DFT results

## Y2ScN3 in Cmc21, neutral H interstitial, 36-atom cell, from the pure elements
DFT-r2SCAN results
defect formation energy: 1.07 eV